Q: What does RPBE//rev-vdW-DF2 give for c-[C(CH$_{2}$CH$_{3}$)(O)CHCHCHCH]* + O* → c-[C(CH$_{2}$CH$_{3}$)(O)CCHCHCH]* + OH* on Ru(10$\bar{1}$5) (remark: not checked against measurements)?
A: The Δ$_{r}$E for separately adsorbed species is 0.47 eV.

Q: What does rev-vdW-DF2 give for SiHI(ads) → SiH(ads) + I(ads) on Si-terminated tetragonal WSi$_{2}$(112) (remark: not checked against measurements)?
A: The Δ$_{r}$E for separately adsorbed species is -0.31 eV.

Task: estimate the rev-vdW-DF2//r²SCAN+rVV10 result for the reaction SiH2* → SiH* + H* (decomposition of an adsorbed fragment; the group's H moves to a surface Si atom that is bonded to its site) bridging neighbouring atoms of two dimers in one row (Si and Si) on Si(001)-(2×1), otherwise clean, 1 subsurface C atom under the site (A = 2.36 nm² per surface cell) (remark: not checked against measurements; a state with two lone dangling bonds may have a lower, spin-polarized form).
Answer: ΔE$_{rxn}$ -0.32 eV

Task: estimate the r²SCAN+rVV10 result for the reaction O-H* + O-Hf(NMe2)3* → (O)2Hf(NMe2)2* + HNMe2 (later ligand exchange; following O-H* + Hf(NMe2)4 → O-Hf(NMe2)3* + HNMe2; the grafted Hf is bonded to two O and one OH of the surface) on hydroxylated m-ZrO$_{2}$(001) with 7.5 bridging OH groups per nm² (A = 1.07 nm² per surface cell) (remark: not checked against measurements).
Answer: ΔE$_{r}$ at the best site identified, products at infinite separation 0.58 eV

Task: estimate the RPBE//rev-vdW-DF2 result for CCHCHCHC(C)O* → CCHCHCC(C)O* + H* on Ir(211) (remark: not checked against measurements).
Answer: Δ$_{r}$E for separately adsorbed species -0.26 eV

Q: What does RPBE//rev-vdW-DF2 give for the reaction Al(CH3CH(CH2)CH3)2(iPr-amd)* → Al(CH3CH(CH2)CH3)(iPr-amd)* + CH3CH(CH2)CH3* on Al/Co-terminated CoAl(110) (iPr-amd: N,N'-diisopropylacetamidinate) (remark: this method puts whole depositions too far uphill)?
A: The Δ$_{r}$E for separately adsorbed species is -1.73 eV.

Q: What does r²SCAN+rVV10//rev-vdW-DF2 give for BH$_{2}$Br* → BH$_{2}$* + Br* on Mo(110) (remark: not checked against measurements)?
A: The Δ$_{r}$E for separately adsorbed species is -1.17 eV.

Q: What does r²SCAN+rVV10//rev-vdW-DF2 give for the reaction SiBr3N(CH3)2* → N(CH3)2* + SiBr3* on Si-terminated TiSi(210) (axes b < c < a) (remark: not checked against measurements)?
A: The Δ$_{r}$E for separately adsorbed species is -1.04 eV.